Simulation summary

Crystal	System	Functional	Remark	Most negative segregation energy from an interstitial site in bulk NiAl (negative if segregation is favoured) [eV]
interstitial C at the Σ7 (321)[-111] symmetric tilt grain boundary in CsCl-type NiAl	solute concentration at the boundary of 1 atom/0.92 nm²	RPBE	not checked against measurements	-1.46